| compound | system | functional | remark | result |
|---|---|---|---|---|
| gaseous IrF2(OH)⁺ | doublet, cation of: difluoro(hydroxo)iridium | ωB97X-D3(BJ) | - | ZPE correction 0.518 eV; smallest harmonic wavenumber 172 cm⁻¹; max. harmonic vib. freq. 3602 cm⁻¹ |
| gaseous Mo(O)Me⁺ | triplet, cation of: methyloxomolybdenum | ωB97X-D3(BJ) | - | ZPE correction 1.019 eV; smallest harmonic wavenumber 36 cm⁻¹; max. harmonic vib. freq. 3167 cm⁻¹ |
| gaseous WO2F | name: fluorodioxotungsten | ωB97X-D3(BJ) | - | ZPE correction 0.214 eV |
| gaseous CdCl2⁻ | doublet, anion of: cadmium dichloride | ωB97X-D3(BJ) | - | ZPE correction 0.035 eV |
| gaseous BH2(OtBu) | name: (tert-butoxy)borane | ωB97X-D3(BJ) | - | ZPE correction 4.048 eV |
| gaseous Ta(NtBu)Cl3⁺ | doublet, cation of: (tert-butylimido)trichlorotantalum | ωB97X-D3(BJ) | - | ZPE correction 3.534 eV |
| gaseous ZrCp2Cl⁻ | singlet, anion of: chlorobis(cyclopentadienyl)zirconium | ωB97X-D3(BJ) | a ground state's spin is unsure | ZPE correction 4.572 eV |
| gaseous ZnH(NEt2) | name: (diethylamido)hydridozinc | ωB97X-D3(BJ) | - | ZPE correction 3.955 eV |
| gaseous GaCl(OH) | name: chloro(hydroxo)gallium | ωB97X-D3(BJ) | - | ZPE correction 0.388 eV |
| gaseous PH2(SH)⁺ | doublet, cation of: (sulfanyl)phosphine | ωB97X-D3(BJ) | - | ZPE correction 0.744 eV; smallest harmonic wavenumber 378 cm⁻¹; max. harmonic vib. freq. 2699 cm⁻¹ |
| gaseous W(CO)3(N2)⁻ | doublet, anion of: tricarbonyl(dinitrogen)tungsten | ωB97X-D3(BJ) | - | ZPE correction 0.851 eV |
| gaseous MnCl(CO)5⁻ | doublet, anion of: pentacarbonylchloromanganese | ωB97X-D3(BJ) | - | ZPE correction 1.162 eV |
| gaseous InFCl | name: chlorofluoroindium | ωB97X-D3(BJ) | - | ZPE correction 0.064 eV |
| gaseous AuI | name: gold monoiodide | ωB97X-D3(BJ) | - | ZPE correction 0.014 eV; harmonic vibrational frequency 219 cm⁻¹ |
| gaseous Sn(OtBu)⁺ | singlet, cation of: (tert-butoxo)tin | ωB97X-D3(BJ) | - | ZPE correction 3.425 eV |
| gaseous SiBr2I2⁻ | doublet, anion of: dibromodiiodosilane | ωB97X-D3(BJ) | - | ZPE correction 0.099 eV; smallest harmonic wavenumber 43 cm⁻¹; max. harmonic vib. freq. 406 cm⁻¹ |
| gaseous ZnH(SH)⁻ | doublet, anion of: hydrido(sulfanyl)zinc | ωB97X-D3(BJ) | - | ZPE correction 0.364 eV |
| gaseous AlMe3(NMe3) | name: trimethyl(trimethylamine)aluminium | ωB97X-D3(BJ) | - | ZPE correction 6.307 eV |
| gaseous CF3SF5⁺ | doublet, in loosely held pieces, cation of: trifluoromethylsulfur pentafluoride | ωB97X-D3(BJ) | - | ZPE correction 0.833 eV |
| gaseous PO2F⁻ | doublet, anion of: fluorodioxophosphorus | ωB97X-D3(BJ) | - | ZPE correction 0.266 eV |
| gaseous PFBr2⁻ | doublet, anion of: dibromofluorophosphine | ωB97X-D3(BJ) | - | ZPE correction 0.099 eV |
| gaseous SnH3(tBu) | name: (tert-butyl)trihydridotin | ωB97X-D3(BJ) | - | ZPE correction 3.866 eV |
| gaseous SiHBrI2⁻ | doublet, anion of: bromodiiodosilane | ωB97X-D3(BJ) | - | ZPE correction 0.294 eV; smallest harmonic wavenumber 47 cm⁻¹; max. harmonic vib. freq. 2186 cm⁻¹ |
| gaseous ZnCl(dmae) | name: chloro(2-dimethylaminoethoxo)zinc | ωB97X-D3(BJ) | - | ZPE correction 4.006 eV |
| gaseous SnMe2(OH)2⁺ | doublet, cation of: dihydroxodimethyltin | ωB97X-D3(BJ) | - | ZPE correction 2.700 eV |
| gaseous GaHFCl⁺ | doublet, cation of: chlorofluorohydridogallium | ωB97X-D3(BJ) | - | ZPE correction 0.266 eV |
| gaseous ClO3⁻ | singlet, anion of: chlorine trioxide | ωB97X-D3(BJ) | - | ZPE correction 0.293 eV |
| gaseous SnH2(OMe)2⁻ | doublet, anion of: dihydridodimethoxotin | ωB97X-D3(BJ) | - | ZPE correction 2.546 eV |
| gaseous Si(OH)3(OMe) | name: trihydroxy(methoxy)silane | ωB97X-D3(BJ) | - | ZPE correction 2.367 eV |
| gaseous MoO(OMe)⁻ | triplet, anion of: methoxooxomolybdenum | ωB97X-D3(BJ) | - | ZPE correction 1.183 eV; smallest harmonic wavenumber 59 cm⁻¹; max. harmonic vib. freq. 3033 cm⁻¹ |
| gaseous GeCl(OH) | name: chloro(hydroxo)germanium | ωB97X-D3(BJ) | - | ZPE correction 0.405 eV |
| gaseous SrS | name: strontium monosulfide | ωB97X-D3(BJ) | - | ZPE correction 0.027 eV; harmonic vibrational frequency 439 cm⁻¹ |